cubic Ba2GaBiO6 (Fm-3m) was studied in mBJ, where its calculated bandgap equals 0.19 eV. Cu6Zn2N (Fm-3m) was studied in HSE06, where its DOS within ~0.2 eV of E_F equals 0.285 states/eV per atom. Within HSE06, monoclinic Zn2ZrO4 (C2/m) is found to have a calculated smallest direct gap of 4.685 eV. Within r²SCAN, hexagonal Zr2S (P6_3/mmc) (-0.75% uniaxial strain along [0001]) is found to have a cell volume per atom of 20.4 Å3/atom. orthorhombic Rb4HI2Cl (Cmmm) was studied in r²SCAN (remark: doubtful), where its reciprocal of the direction-averaged inverse hole effective mass equals 5.279 m_e. Within r²SCAN, LaInSi (Pmmm) is found to have a ρ_calc of 6.106 g/cm^3, a nearest-neighbor distance averaged over all atoms of 2.776 Å, a lattice parameter a of 4.421 Å, a b-axis lattice constant of 4.451 Å, a unit cell dimension c of 7.788 Å and a mean bond length between the In site and its 3 nearest neighbours of 2.640 Å. Pd8TeS (P-4) (-2.4% biaxial strain in the (001) plane) was studied in CHGNet 0.3.0 (machine-learned potential), where its E_strained − E_unstrained equals 4.224 meV per atom and its mean biaxial stress (tension positive) equals -1.637 GPa. Zr4GeSi (I422) (-3% biaxial strain in the (100) plane) was studied in MS-B86bl, where its DOS within ~0.2 eV of E_F equals 0.456 states/eV per atom, its E_strained − E_unstrained equals 30.83 meV per atom and its mean biaxial stress (tension positive) equals -8.666 GPa.